DFT results

intermetallic CaFe2Al3 [Cmcm], neutral Al vacancy (7-fold site), simulation box of 24 atoms | PBEsol+DMFT | largest persistent d-electron local moment in the paramagnet 1.663 μ_B | maximum equal-time d-shell moment 2.239 μ_B
intermetallic V4MoIr5 (110) [P4/mmm], film 7.7 angstroms in thickness | LDA | work function φ 4.6 eV
intermetallic Sr6PtNi [P-31c] | HSE06 | density of states N(E) averaged over approximately EF ± 0.4 eV 0.557 states/eV per atom
fcc gold (11-20), film 10.3 angstroms in thickness | PBEsol | work function φ 5.1 eV [observed: Au (Fm-3m): work function = 5.1 eV (photoelectric)]
YCuS2 [P21/c], neutral Cu vacancy, 32-atom cell | PBEsol | calculated largest gap near EF 1.284 eV | calculated energy of the lowest unoccupied state relative to the highest occupied state 0.000 eV
iron palladium boride (Fe7PdB4) [Imma], middle one of the dopant pairs | r2SCAN | shortest Pd–Pd distance 3.800 Å
intermetallic ZrAgAl [P-6m2] | r2SCAN+rVV10+SOC | density of states N(E) averaged over approximately EF ± 0.2 eV 0.582 states/eV per atom | mean carrier speed at the Fermi energy 4.065 10⁵ m/s
bismuth oxyselenide (Bi2O2Se) [C2/c], (100)-oriented surface, film 8.3 angstroms in thickness | vdW-DF2 | electron affinity (EA) 2.9 eV
LaRhAsF (101) [P4/nmm], film 7.3 angstroms in thickness | PBEsol | work function φ 2.9 eV
strontium aluminum silicide (SrAl3Si) [I4mm], neutral Si vacancy, supercell size: 45 atoms, reference: pure elements | PBEsol | formation energy E_f 0.8 eV
tantalum aluminum boride (Ta3AlB8) [P6/mmm], substitutional Ti on the Ta site (site 1 of 2), 1/12 substitution | r2SCAN | density of states N(E) averaged over approximately EF ± 0.4 eV 0.235 states/eV per atom
Mg3S2Se [Immm], (100) surface, 9.3 Å film | MACE-MPA-0 (machine-learned potential) | surface energy 0.7 J/m^2
intermetallic AuCu [Pmma], substitutional Cd on the Au site, 1/16 substitution | PBEsol | density of states N(E) averaged over approximately EF ± 0.4 eV 0.294 states/eV per atom
TlAgMnSnBr6 [R3] | DD-r2SCANH | maximum local spin moment 4.555 μ_B
rubidium copper hafnium telluride (Rb2Cu2HfTe4) [C222], substitutional Bi on the Te site, 1/16 substitution | r2SCAN | net μ_spin per cell 1 μ_B | maximum local spin moment 0.230 μ_B
intermetallic Ga2Sn2Bi (101) [I4/mmm], film 7.5 angstroms in thickness | TASK (remark: doubtful) | work function φ 3.7 eV
intermetallic Zr6CuGa2 [P31m], substitutional Ge on the Ga site, 1/12 substitution | r2SCAN | substitution energy -0.7 eV
francium aluminum antimonide (Fr2AlSb2) [C2/c] | PBEsol (remark: doubtful: the average over energy may be far from the value at the Fermi level itself, and can even change the other way) | density of states N(E) averaged over approximately EF ± 0.4 eV 0.761 states/eV per atom
tantalum niobium silicide (TaNb4Si3) [I4/mcm] | PET-OMat-S (machine-learned potential) | V/N 16 Å³ per atom
Zr2Ta2WC5 [Cm], neutral C vacancy (site 3 of 5), 30-atom cell | optB88-vdW | density of states N(E) averaged over approximately EF ± 0.4 eV 0.316 states/eV per atom
Cd2GeAs4 [Pnma] | HISS | calculated largest gap near EF 0.977 eV | calculated energy of the lowest unoccupied state relative to the highest occupied state 0.977 eV
intermetallic MoPt2 (001) [Immm], film 12.4 angstroms in thickness | r2SCAN | density of states N(E) averaged over approximately EF ± 0.2 eV 0.828 states/eV per atom
LaFeCN (100) [P4/nmm], film 9.0 angstroms in thickness | r2SCAN+rVV10 | work function φ 3.1 eV
intermetallic Mg3La3AuIn2 (10-10) [P-62m], film 6.6 angstroms in thickness | BLYP (remark: doubtful) | density of states N(E) averaged over approximately EF ± 0.2 eV 1.266 states/eV per atom
Ga3Al3As2Sb4 [Pmm2], neutral As interstitial, supercell size: 24 atoms, reference: pure elements | r2SCAN (remark: doubtful) | formation energy E_f 2.4 eV
intermetallic Ti4MnAu3 [P4/mmm] | PBEsol (remark: doubtful) | maximum local spin moment 0.485 μ_B
BaTeI [Immm], (010) surface, 13.0 Å film | PBEsol | ionization potential 4.8 eV
intermetallic DyNiIn2 (001) [Cmcm], film 3.7 angstroms in thickness | r2SCAN+SOC (remark: doubtful) | work function φ 4.0 eV
yttrium copper phosphide (YCuP) [I41md], (110)-oriented surface, film 4.1 angstroms in thickness | PBEsol | work function φ 3.3 eV
intermetallic Ti2WAl (110) [P4/mmm], film 4.6 angstroms in thickness | LDA | work function φ 4.6 eV
zinc carbide (ZnC) [P-3m1], neutral C vacancy, simulation box of 36 atoms | HSE06+D3(BJ) (remark: doubtful) | density of states N(E) averaged over approximately EF ± 0.4 eV 0.172 states/eV per atom
lithium iron aluminum oxide (LiFeAl2O6) [C2/m], substitutional Co on the Fe site, 1/5 substitution | PBEsol (remark: not the ground state; doubtful: two programs disagree under PBEsol) | substitution energy 1.6 eV